P-6m2 MoP(10-10) on Fm-3m TaN(100) by r2SCAN+rVV10 -> work of separation (WoS) 3.34 J/m^2, shortest nearest-neighbour distance across the interface 2.48 Å, contact potential difference Φ(MoP) − Φ(TaN) 2.26 eV
Pcca BiGaO3(001) on C2/m AlNbO4(20-1) by r2SCAN+rVV10 -> work of separation (WoS) 0.817 J/m^2, shortest nearest-neighbour distance across the interface 1.95 Å, interfacial dipole energy 0.150 eV
R-3m RbSmO2(10-14) on F-43m GaAs(111)A, fit 2 by r2SCAN+rVV10 with HSE06 band edges (remark: 4f levels left out) -> valence band discontinuity ΔEv (positive if higher in RbSmO2) -3.14 eV, conduction band discontinuity ΔEc (positive if higher in RbSmO2) 0.440 eV
Ag(111)/NiPS3(001) stack by r2SCAN+rVV10 -> shortest nearest-neighbour distance across the interface 2.86 Å, interfacial dipole energy -0.292 eV